Simulation summary

* ZnGa₂Te₂Se₂ (C2, monoclinic): PBEsol+U+D3(BJ)-ATM hole mass (harmonic mean over directions) 0.189 m_e, shear modulus (Hill average) 24.83 GPa, Young's modulus (Hill average) 62.61 GPa, highest zone-centre vibration of the computed cell 239.9 cm⁻¹, Poisson's ratio (Hill average) 0.261, longitudinal speed of sound in a polycrystal 3.663 km/s
* YPdZn (Cmcm): r2SCAN meta-GGA volume 19.4 Å³ per atom